DFT results

Compound & Space group & System & Theory & Remark & Result \\
\hline
amorphous In-Ga oxide (In:Ga = 2:1) & - & O atom (bonded to 2 In and 1 Ga; 2.72 Å from the defect) at interstitial H (charge -1; as H on metal; nearest metals Ga at 1.6 Å, In at 2.1 Å, In at 2.6 Å, In at 3.2 Å and In at 3.5 Å) & LAK on r2SCAN geometries & such values missed their lab check; a learned potential made the glass; usually not the lowest form at this charge & quadrupole coupling C_Q of ¹⁷O 4.74 MHz \\
Pt & Fm-3m & Ca on Pt's site at the coherent twin boundary on (111) & r2SCAN & this method missed its lab check & change in the fault energy per 1% of sites (estimated for a dilute random solution) -7.8 mJ/m² \\
the reaction Ru(dmbd)* → Ru(CH3C(CH)C(CH2)CH3)* + H* on Ru/Si-terminated CsCl-type RuSi(110) precovered with 14.4 Si per nm² & - & 0.97 nm² cell, dmbd: 2,3-dimethylbutadiene & harmonic transition-state theory on RPBE//rev-vdW-DF2 & the surface itself rearranges; an adsorbed state may be short-lived; the barrier may be too high, as the path starts above the reactants' lowest state; the layer rearranges into a higher form than its reference, and a lower one may exist; the barrier may be too low, as DFT didn't follow the whole path & log10 of the backward rate constant in s⁻¹ (300 °C, per site at unit coverages) -0.2 \\
β-Ga2O3 & C2/m & N on O's site next to a vacancy of Ga, on the Ga site with 4 O neighbours at a mean 1.84 Å and the O site with 3 Ga neighbours at a mean 1.87 Å, net spin 1 μB at charge +1 and 2 μB at charge 0, in a metastable form at charge +1 & HISS & it has rearranged away from the named sites; the same atoms are lower as another defect; one charge is never the lowest (negative U); one vibration describes it poorly; other motions may carry the capture; the host also self-traps holes; from an extrapolated curve; such barriers missed their lab check, and real ones can be far lower & Marcus capture barrier (hole capture at charge 0) 0.01 eV \\